Computed values

Calculations on Pr(SO4)Cl [P21/c, No. 14] with r2SCAN meta-GGA yield an rms vibrational amplitude of praseodymium along a single axis at T = 0 K of 0.035 Å, an rms vibrational amplitude of sulfur along a single axis at T = 0 K of 0.041 Å, an rms vibrational amplitude of chlorine along a single axis at T = 0 K of 0.054 Å and an rms vibrational amplitude of oxygen along a single axis at T = 0 K of 0.063 Å.
Calculations on TlSb3F18 [P-3, No. 147] with r2SCAN+rVV10 yield an rms vibrational amplitude of thallium along a single axis at T = 0 K of 0.034 Å, an rms vibrational amplitude of antimony along a single axis at T = 0 K of 0.039 Å and an rms vibrational amplitude of fluorine along a single axis at T = 0 K of 0.070 Å.
Calculations on cesium dithionate (Cs2S2O6) [P63mc, No. 186] with r2SCAN meta-GGA yield an rms vibrational amplitude of cesium along a single axis at T = 0 K of 0.052 Å, an rms vibrational amplitude of sulfur along a single axis at T = 0 K of 0.054 Å and an rms vibrational amplitude of oxygen along a single axis at T = 0 K of 0.077 Å.
With r2SCAN+rVV10, we obtain for Bi2Sb2Te3Se3 [R3m, No. 160] an rms vibrational amplitude of bismuth along a single axis at T = 0 K of 0.038 Å, an rms vibrational amplitude of antimony along a single axis at T = 0 K of 0.044 Å, an rms vibrational amplitude of tellurium along a single axis at T = 0 K of 0.041 Å and an rms vibrational amplitude of selenium along a single axis at T = 0 K of 0.046 Å.
With r2SCAN meta-GGA, we obtain for ZnTe6O13 [R-3, No. 148] an rms vibrational amplitude of zinc along a single axis at T = 0 K of 0.045 Å, an rms vibrational amplitude of tellurium along a single axis at T = 0 K of 0.035 Å and an rms vibrational amplitude of oxygen along a single axis at T = 0 K of 0.062 Å.
With r2SCAN meta-GGA, we obtain for ErAgPb [P-62m] an rms vibrational amplitude of erbium along a single axis at T = 0 K of 0.037 Å, an rms vibrational amplitude of silver along a single axis at T = 0 K of 0.047 Å and an rms vibrational amplitude of lead along a single axis at T = 0 K of 0.035 Å.
Calculations on Sc8Te [P-62m, No. 189] with r2SCAN meta-GGA yield an rms vibrational amplitude of scandium along a single axis at T = 0 K of 0.050 Å and an rms vibrational amplitude of tellurium along a single axis at T = 0 K of 0.038 Å.
With r2SCAN meta-GGA, we obtain for Mg3HgS4 [Pmn21] an rms vibrational amplitude of magnesium along a single axis at T = 0 K of 0.060 Å, an rms vibrational amplitude of mercury along a single axis at T = 0 K of 0.044 Å and an rms vibrational amplitude of sulfur along a single axis at T = 0 K of 0.054 Å.
Calculations on Cd2OSe [I-42d, No. 122] with r2SCAN meta-GGA yield an rms vibrational amplitude of cadmium along a single axis at T = 0 K of 0.045 Å, an rms vibrational amplitude of oxygen along a single axis at T = 0 K of 0.058 Å and an rms vibrational amplitude of selenium along a single axis at T = 0 K of 0.046 Å.
With r2SCAN+U, we obtain for MnZr4(PO4)6 [R-3, No. 148] an rms vibrational amplitude of manganese along a single axis at T = 0 K of 0.053 Å, an rms vibrational amplitude of zirconium along a single axis at T = 0 K of 0.034 Å, an rms vibrational amplitude of phosphorus along a single axis at T = 0 K of 0.040 Å and an rms vibrational amplitude of oxygen along a single axis at T = 0 K of 0.062 Å.
Calculations on CuAu3 [Pm-3m] with r2SCAN meta-GGA yield an rms vibrational amplitude of copper along a single axis at T = 0 K of 0.052 Å and an rms vibrational amplitude of gold along a single axis at T = 0 K of 0.034 Å.
With r2SCAN+U, we obtain for CoMnCrO4 [P4122, No. 91] an rms vibrational amplitude of cobalt along a single axis at T = 0 K of 0.040 Å, an rms vibrational amplitude of manganese along a single axis at T = 0 K of 0.037 Å, an rms vibrational amplitude of chromium along a single axis at T = 0 K of 0.036 Å and an rms vibrational amplitude of oxygen along a single axis at T = 0 K of 0.052 Å.